DFT results

- In₃BiS₆ (P2₁/m, monoclinic), (010)-oriented surface, 3.9 Å thick: DFT-PBEsol calculated min. direct gap 1.837 eV
- Na₃Fr₂Br₅ (C2/m, monoclinic), (010)-oriented surface, 9.3 Å thick: HSE12 calculated min. direct gap 5.130 eV